DFT results

Within DFT-r2SCAN, AuCuSnBi intermetallic in P3m1 is found to have a formation energy per atom of 0.00 eV/atom.
Within DFT-HSE06, Sr3As2 in Immm is found to have a formation energy per atom of -1.17 eV/atom. In experiments on Sr3As2 (phase not stated), the formation enthalpy is -147.3 kcal/mol, or -1.278 eV/atom (298 K).
Within DFT-PBEsol, YScAsTe in Cm is found to have a formation energy per atom of -1.45 eV/atom.
Within DFT-HSE06, Ca₂CdPAs in Cmc2₁ (remark: doubtful: it includes the strain energy of another functional's geometry) is found to have a formation energy per atom of -1.03 eV/atom.